First-principles data

r2SCAN+rVV10 run on Ruddlesden–Popper SrNd2Al2O7 (remark: 4f moments left out) finished: magnetic moment per atom = 0.00 μB/atom
r2SCAN+rVV10 run on rhombohedral MgHgTeSe (space group R3m, no. 160) finished: elastic shear modulus = 14 GPa, elastic modulus = 38 GPa
HSE06 run on Li2TiTeO6 (space group Pnn2) finished: cell volume per atom = 10.4 Å^3/atom
r2SCAN+rVV10 run on monoclinic AgMg2InSe4 (31-3) (space group Cm, no. 8) finished: surface energy γ = 0.54 J m-2
r2SCAN run on rhombohedral Ag6BiF12 (14-50) (space group R-3, no. 148) finished: work function φ = 6.47 eV
the Boltzmann equation for a metal (r2SCAN, scaled by Ziman's formula, with PBEsol's spin-orbit correction) run on tetragonal WNi9Ga2 (space group P4/mmm, no. 123) finished: phonon contribution to the resistivity at 77 K from Ziman's formula with the r2SCAN functional and any spin-orbit coupling (SOC) correction = 3.07 micro-ohm cm
r2SCAN run on YRh2 (space group Fd-3m), (311) surface finished: surface energy γ = 1.91 J m-2
MPB, on r2SCAN with the gap of HSE06 run on orthorhombic Sb2Se3 (space group Pnma, no. 62) (remark: the shortest wavelength that was tried) finished: shortest wavelength with anomalous dispersion in a waveguide = 1016 nm